Calculated properties

Fd-3m C(100) on Fm-3m Rh(100) was studied in r²SCAN+rVV10 (remark: this method missed its lab check), where its bulk-crystal DC dielectric constant of the film material in the thickness direction equals 5.79 and its bulk electronic dielectric constant of the film material normal to the interface equals 5.79.